We ran HSE06 on r²SCAN geometries on interstitial nitrogen at the basal 90° Shockley partial with an silicon core in hexagonal SiC [P6_3mc, no. 186] (4H polytype, Burgers vector 1/3⟨1-100⟩, line along ⟨11-20⟩, glide plane (0001), core structure: glide set, with the single-period reconstruction, one defect per 12.3 Å of line) (remark: not checked against measurements) and found that its most stable charge state (at the core, Fermi level at mid-gap) is 0.00 e, its most stable charge state (in the bulk, Fermi level at mid-gap) is 0.00 e, its transition level above the bulk valence band (+1/0, at the core) is 1.44 eV, its transition level above the bulk valence band (0/-1, at the core) is 1.91 eV, its transition level above the bulk valence band (+3/+1, in the bulk) is 0.67 eV and its transition level above the bulk valence band (+1/0, in the bulk) is 0.96 eV.

We ran HSE06 on r²SCAN geometries on oxygen replacing silicon at the Shockley partial of 90° character in cubic Si [Fd-3m, no. 227] (Burgers vector 1/6⟨112⟩, line along ⟨110⟩, glide plane (111), core structure: glide set, with the single-period reconstruction, one defect per 15.4 Å of line) (remark: not checked against measurements) and found that its most stable charge state (at the core, Fermi level at mid-gap) is 0.00 e, its most stable charge state (in the bulk, Fermi level at mid-gap) is 0.00 e and its transition level above the bulk valence band (0/-1, in the bulk) is 0.81 eV.